Computed values

| Formula | Symmetry | observed | Theory | Result |
|---|---|---|---|---|
| Ag₃AsSe₄ | I-42m | - | HSE06 + spin-orbit coupling | smallest principal electron effective mass 0.098 mₑ; largest principal electron effective mass 0.099 mₑ; DOS effective mass m_d* of the conduction band 0.087 mₑ; N_C (300 K) 6.5e+17 cm^-3; m_h* 0.80 mₑ; minimum hole effective mass over all directions 0.70 mₑ |
| Sr₂RhZrO₆ | C2/m | - | HSE06 | smallest principal electron effective mass 0.47 mₑ; largest principal electron effective mass 0.87 mₑ; DOS effective mass m_d* of the conduction band 0.36 mₑ; N_C (300 K) 5.5e+18 cm^-3; m_h* 2.2 mₑ; minimum hole effective mass over all directions 1.9 mₑ |
| lautite (CuAsS) | - | - | HSE06 + spin-orbit coupling | smallest principal electron effective mass 0.14 mₑ; largest principal electron effective mass 0.80 mₑ; DOS effective mass m_d* of the conduction band 0.65 mₑ; N_C (300 K) 1.3e+19 cm^-3; m_h* 0.42 mₑ; minimum hole effective mass over all directions 0.23 mₑ |
| Bi₃AsTe₆ | R3m | - | HSE06 + spin-orbit coupling | smallest principal electron effective mass 0.090 mₑ; largest principal electron effective mass 2.2 mₑ; DOS effective mass m_d* of the conduction band 0.27 mₑ; N_C (300 K) 3.5e+18 cm^-3; m_h* 0.18 mₑ; minimum hole effective mass over all directions 0.15 mₑ |
| SrCuP | P6₃/mmc | - | HSE06 + spin-orbit coupling | smallest principal electron effective mass 0.45 mₑ; largest principal electron effective mass 1.8 mₑ; DOS effective mass m_d* of the conduction band 1.5 mₑ; N_C (300 K) 4.8e+19 cm^-3; m_h* 0.26 mₑ; minimum hole effective mass over all directions 0.19 mₑ |
| MgV8O20 | Pm | - | HSE06 | smallest principal electron effective mass 1.2 mₑ; DOS effective mass m_d* of the conduction band 5.4 mₑ; N_C (300 K) 3.1e+20 cm^-3; m_h* 6.0 mₑ; minimum hole effective mass over all directions 2.1 mₑ; m*_DOS,h 4.2 mₑ |
| alpha-copper indium diselenide | - | electron mass = 0.09 m_e (chalcopyrite, 300 K, Faraday effect), hole mass = 0.71 m_e (chalcopyrite, 300 K) | HSE06 + spin-orbit coupling | smallest principal electron effective mass 0.084 mₑ; largest principal electron effective mass 0.094 mₑ; DOS effective mass m_d* of the conduction band 0.080 mₑ; N_C (300 K) 5.7e+17 cm^-3; m_h* 0.73 mₑ; minimum hole effective mass over all directions 0.72 mₑ |
| Bi₂OSe₂ | P4/nmm | - | HSE06 + spin-orbit coupling | smallest principal electron effective mass 0.085 mₑ; DOS effective mass m_d* of the conduction band 0.89 mₑ; N_C (300 K) 2.1e+19 cm^-3; m_h* 0.22 mₑ; minimum hole effective mass over all directions 0.15 mₑ; hole effective mass along the heaviest direction 34 mₑ |
| scrutinyite (lead dioxide) | - | - | HSE06 + spin-orbit coupling | smallest principal electron effective mass 0.10 mₑ; largest principal electron effective mass 0.12 mₑ; DOS effective mass m_d* of the conduction band 0.10 mₑ; N_C (300 K) 8.4e+17 cm^-3; m_h* 1.3 mₑ; minimum hole effective mass over all directions 0.51 mₑ |
| Bi₂SeS₂ | R-3m | - | HSE06 + spin-orbit coupling | smallest principal electron effective mass 0.14 mₑ; largest principal electron effective mass 1.1 mₑ; DOS effective mass m_d* of the conduction band 0.25 mₑ; N_C (300 K) 3.2e+18 cm^-3; m_h* 0.65 mₑ; minimum hole effective mass over all directions 0.59 mₑ |
| stannite Cu2CdSnSe4 | I-42m | - | HSE06 + spin-orbit coupling | smallest principal electron effective mass 0.082 mₑ; largest principal electron effective mass 0.094 mₑ; DOS effective mass m_d* of the conduction band 0.080 mₑ; N_C (300 K) 5.7e+17 cm^-3; m_h* 0.71 mₑ; minimum hole effective mass over all directions 0.69 mₑ |
| vanadium ditelluride | P-6m2 | - | HSE06 | smallest principal electron effective mass 1.2 mₑ; DOS effective mass m_d* of the conduction band 2.5 mₑ; N_C (300 K) 1e+20 cm^-3; m_h* 0.58 mₑ; minimum hole effective mass over all directions 0.25 mₑ; hole effective mass along the heaviest direction 1.8 mₑ |